Formula  Space group  Theory  Result
potassium magnesium antimonide (KMg₄Sb₃)  #166  DD-r2SCANH  theoretical VBM–CBM gap 1.5 eV
InGa2Al2N5  Cm  PBEsol  aggregate compressional wave velocity V_P 7.581 km/s; transverse sound velocity v_t of the polycrystalline aggregate 4.232 km/s; Θ_D (elastic) 617.7 K